Simulation summary

When the v_O⁰ defect (site 1 of 3) in Sr₂CuP₂O₈ (C2/m, No. 12) (26 atoms/cell) is calculated with PBEsol+U (remark: not the ground state), the net magnetic moment of the simulation cell (spin only) is 2 Bohr magnetons and the largest local spin magnetic moment μ_spin is 0.632 Bohr magnetons.